Relaxed structures from a DFT study of one O2 molecule on free-standing graphene with a divacancy whose 4 rim atoms are replaced by N

They can include metastable forms, forms that only their symmetry keeps from distorting, and reference structures, such as a clean host or a free molecule. Many lattices were held, and may come from another functional. Learned potentials proposed many of the starting structures, and made any amorphous part.

A sheet (66 C, 4 N and 2 O atoms, net moment 2 μB), relaxed in r2SCAN+rVV10:
72
Lattice="14.7365 0 0 -7.3683 12.7622 0 0 0 14" pbc="T T F"
N 1.884 0.412 5.565
C 1.885 1.734 5.587
N -0.548 1.816 5.566
C 0.597 2.478 5.588
C 3.097 2.483 5.647
C 13.008 2.461 5.646
C 0.639 3.902 5.647
C -4.335 12.474 5.646
C 6.772 0.342 5.702
C 9.242 0.329 5.723
C 4.304 0.365 5.668
C 9.267 1.74 5.717
C 11.766 1.711 5.708
C 4.323 1.776 5.663
C 6.791 1.759 5.698
C 10.527 2.427 5.708
C 5.562 2.474 5.684
C 8.031 2.454 5.708
C -1.799 3.888 5.668
C 3.096 3.898 5.669
C 5.557 3.884 5.693
C 8.021 3.873 5.706
C 10.491 3.862 5.698
C -0.586 4.61 5.663
C 1.865 4.609 5.669
C 4.322 4.596 5.689
C 6.791 4.584 5.706
C 9.255 4.574 5.706
C 11.702 4.589 5.692
C -3.053 6.014 5.702
C -0.601 6.033 5.685
C 1.857 6.02 5.69
C 4.316 6.013 5.705
C 6.78 6.002 5.719
C 9.238 5.996 5.715
C -1.835 6.739 5.699
C 0.622 6.733 5.694
C 3.087 6.722 5.706
C 5.546 6.715 5.721
C 8.004 6.702 5.728
C 10.455 6.721 5.713
C -4.299 8.146 5.722
C 3.08 8.139 5.722
C 5.538 8.127 5.74
C 7.989 8.125 5.748
C -1.853 8.161 5.708
C 0.612 8.151 5.707
C 4.306 8.837 5.74
C 9.202 8.847 5.745
C -3.089 8.874 5.717
C -0.619 8.862 5.708
C 1.845 8.851 5.72
C -3.124 10.308 5.708
C -0.629 10.281 5.708
C 1.84 10.261 5.729
C -4.363 11.024 5.708
C -1.864 10.995 5.699
C 0.611 10.976 5.717
C 3.08 10.959 5.749
C -1.839 12.407 5.693
C 0.63 12.393 5.714
C 3.098 12.371 5.745
C 11.737 0.261 5.767
C 6.763 8.833 5.762
C -5.605 10.274 5.767
C 4.305 10.252 5.763
C 6.806 10.258 5.819
N 7.951 10.919 5.844
C 5.518 11.001 5.82
N 5.518 12.324 5.843
O 0.438 0.673 8.324
O 7.167 12.398 8.435

A sheet (66 C, 4 N and 2 O atoms), relaxed in r2SCAN+rVV10:
72
Lattice="14.7365 0 0 -7.3683 12.7622 0 0 0 14" pbc="T T F"
O 14.072 0.786 5.747
N -0.607 1.88 6.373
N 1.881 0.398 6.647
C 0.616 2.49 6.617
C 1.868 1.727 6.663
C 3.076 2.488 6.819
C 12.932 2.492 6.806
C 0.617 3.897 6.812
C -4.345 12.475 6.847
C 4.29 0.371 6.886
C 4.303 1.784 6.869
C 5.54 2.486 6.927
C -1.821 3.9 6.897
C 3.075 3.903 6.884
C -0.604 4.62 6.864
C 1.845 4.61 6.891
C 4.303 4.608 6.947
C -0.615 6.037 6.936
C -1.853 12.416 6.942
C 9.222 0.346 7.016
C 6.756 0.355 6.962
C 11.733 1.734 7
C 6.769 1.772 6.961
C 9.24 1.758 7.015
C 8.005 2.472 6.993
C 10.49 2.452 7
C 5.536 3.898 6.956
C 7.998 3.891 7
C 10.466 3.881 6.985
C 6.768 4.601 7
C 9.23 4.593 7.007
C 11.68 4.603 6.984
C -3.068 6.027 7.007
C 1.839 6.027 6.954
C 4.299 6.026 7
C 6.761 6.019 7.044
C 9.218 6.015 7.039
C -1.848 6.747 6.987
C 0.609 6.743 6.961
C 3.071 6.735 7
C 10.439 6.734 7.038
C -1.862 8.17 7.008
C 0.602 8.161 7
C 3.069 8.156 7.046
C -3.098 8.883 7.033
C -0.629 8.871 7
C 1.834 8.863 7.039
C -3.132 10.317 7
C -0.638 10.291 6.992
C -4.371 11.032 7
C -1.873 11.004 6.967
C 0.601 10.989 7.013
C 0.615 12.406 6.993
C 5.529 6.732 7.052
C 7.985 6.722 7.073
C 5.526 8.148 7.116
C 7.975 8.144 7.13
C -4.311 8.159 7.057
C 4.298 8.86 7.109
C 9.192 8.861 7.113
C 1.833 10.276 7.064
C 3.066 10.975 7.135
C 3.08 12.389 7.103
C 11.676 0.317 7.194
C 6.751 8.855 7.181
C -5.608 10.288 7.152
C 4.302 10.279 7.187
C 6.807 10.281 7.336
N 7.964 10.935 7.352
C 5.519 10.984 7.383
N 5.437 12.348 7.626
O 13.724 0.182 8.253

A sheet (66 C, 4 N and 2 O atoms, net moment 2 μB), relaxed in r2SCAN+rVV10:
72
Lattice="14.7365 0 0 -7.3683 12.7622 0 0 0 14" pbc="T T F"
N 1.891 0.407 5.556
C 1.891 1.73 5.578
N -0.542 1.812 5.552
C 0.603 2.473 5.578
C 3.104 2.479 5.639
C 13.014 2.457 5.636
C 0.646 3.898 5.64
C -4.328 12.47 5.637
C 6.779 0.337 5.695
C 9.248 0.324 5.716
C 4.311 0.36 5.66
C 9.273 1.736 5.711
C 11.772 1.707 5.7
C 4.329 1.771 5.656
C 6.798 1.754 5.692
C 8.038 2.45 5.702
C 10.533 2.423 5.701
C 5.569 2.47 5.678
C -1.793 3.884 5.661
C 3.103 3.893 5.663
C 5.564 3.88 5.687
C 8.028 3.869 5.701
C 10.498 3.857 5.692
C -0.58 4.606 5.656
C 1.871 4.604 5.663
C 4.329 4.592 5.684
C 6.797 4.58 5.701
C 9.262 4.57 5.701
C 11.708 4.585 5.685
C -3.046 6.01 5.695
C -0.595 6.029 5.678
C 1.863 6.016 5.684
C 4.322 6.008 5.7
C 6.787 5.998 5.714
C 9.244 5.992 5.71
C -1.828 6.735 5.692
C 0.629 6.729 5.687
C 3.093 6.718 5.7
C 5.552 6.711 5.716
C 8.01 6.698 5.723
C 10.462 6.716 5.707
C -4.292 8.142 5.716
C 0.618 8.147 5.701
C 3.087 8.135 5.716
C 5.544 8.122 5.735
C 7.995 8.121 5.743
C -1.846 8.157 5.701
C 1.852 8.847 5.713
C 4.313 8.833 5.735
C 9.208 8.842 5.739
C -3.082 8.869 5.71
C -0.612 8.857 5.701
C -3.118 10.304 5.701
C -0.622 10.277 5.7
C 1.846 10.257 5.723
C -4.357 11.019 5.7
C -1.858 10.991 5.691
C 0.618 10.972 5.71
C 3.086 10.955 5.743
C -1.833 12.402 5.685
C 0.637 12.389 5.707
C 3.105 12.366 5.739
C 11.744 0.257 5.762
C 6.77 8.829 5.757
C 4.312 10.248 5.757
C -5.598 10.269 5.76
C 6.812 10.253 5.814
N 7.958 10.915 5.836
C 5.525 10.997 5.815
N 5.525 12.32 5.84
O 0.348 0.701 8.295
O 7.247 12.345 8.448

A sheet (66 C, 4 N and 2 O atoms, net moment 2 μB), relaxed in r2SCAN+rVV10:
72
Lattice="14.7365 0 0 -7.3683 12.7622 0 0 0 14" pbc="T T F"
O 0.076 0.421 5.564
O 7.227 11.986 5.685
N 1.887 0.413 8.156
C 1.888 1.736 8.182
N -0.544 1.818 8.165
C 0.601 2.48 8.184
C 3.101 2.485 8.238
C 13.012 2.463 8.235
C 0.643 3.904 8.238
C -4.331 12.475 8.232
C 6.776 0.343 8.283
C 9.246 0.33 8.302
C 11.741 0.262 8.346
C 4.308 0.366 8.254
C 9.271 1.741 8.296
C 11.77 1.713 8.289
C 4.327 1.777 8.25
C 6.795 1.76 8.28
C 10.531 2.428 8.288
C 5.566 2.476 8.269
C 8.035 2.456 8.288
C -1.795 3.89 8.255
C 3.1 3.899 8.258
C 5.561 3.885 8.277
C 8.025 3.875 8.288
C 10.495 3.863 8.28
C -0.582 4.612 8.251
C 1.869 4.61 8.258
C 4.326 4.598 8.275
C 6.795 4.585 8.288
C 9.259 4.575 8.287
C 11.705 4.591 8.275
C -3.049 6.016 8.283
C -0.597 6.035 8.27
C 1.861 6.022 8.275
C 4.32 6.014 8.289
C 6.784 6.003 8.3
C 9.241 5.997 8.296
C -1.831 6.741 8.281
C 0.626 6.735 8.277
C 3.091 6.724 8.289
C 5.55 6.717 8.303
C 8.008 6.703 8.309
C 10.459 6.722 8.294
C -4.295 8.148 8.303
C 3.084 8.14 8.303
C 5.541 8.128 8.322
C 7.993 8.126 8.33
C -1.849 8.163 8.289
C 0.616 8.153 8.289
C 4.31 8.839 8.323
C 6.767 8.834 8.345
C 9.205 8.848 8.327
C -3.085 8.875 8.298
C -0.615 8.863 8.288
C 1.849 8.853 8.3
C -3.121 10.31 8.289
C -0.625 10.282 8.288
C 1.844 10.262 8.308
C 4.309 10.253 8.345
C -4.36 11.025 8.291
C -1.86 10.997 8.28
C 0.615 10.978 8.296
C 3.083 10.961 8.329
C -1.836 12.408 8.275
C 0.634 12.395 8.293
C 3.102 12.372 8.324
C -5.601 10.275 8.353
C 6.81 10.258 8.407
N 7.955 10.92 8.436
C 5.521 11.002 8.403
N 5.522 12.324 8.422
